formula  space group  system  functional  remark  isotropic ⁶⁹Ga hyperfine coupling a [MHz]  axial ⁶⁹Ga hyperfine coupling b (A∥ = a + 2b) [MHz]
gallium(III) nitride (GaN)  -  substitutional Ag on the Ga site (AgGa), charge +1, spin 3/2, about C3v symmetry, nucleus: Ga with 4 N at 1.93 to 1.96 Å, 3.24 Å from the atom with the most spin, mean of 3 alike  DD-PBE0 on HSE06 geometries  the isotropic part lacks core polarization  -21.4  0.84
β-Ga2O3  C2/m  Ge on Ga's site next to Zn on Ga's site, charge +1, spin 1/2, on the Ga site with 4 O at a mean 1.84 Å and the Ga site with 4 O at a mean 1.84 Å, about C1 symmetry, nucleus: Ga with 4 O at 1.81 to 1.91 Å, 1.91 Å from the atom with the most spin  PBEsol on HSE06 geometries  the isotropic part lacks core polarization  -53.4  -1.16
gallium(III) phosphide (GaP)  -  substitutional N on the P site paired with substitutional O on the P site (NP–OP), charge 0, spin 1/2, about Cs symmetry, nucleus: Ga with 4 P at 2.36 Å, 3.89 Å from the atom with the most spin, mean of 2 alike  PBEsol on HSE06 geometries  the isotropic part lacks core polarization  74.5  4.12